First-principles data

1. gas-phase reaction La(iBu)3 → LaH(iBu)2 + Me2C=CH2: ωB97M-V//PBE0-D3(BJ) (remark: not checked against measurements) reaction enthalpy at 298 K 104.5 kJ/mol, reaction free energy at 298 K and 1 bar 48 kJ/mol, reaction free energy at 500 K and 1 bar 6 kJ/mol, reaction free energy at 700 K and 1 bar -36 kJ/mol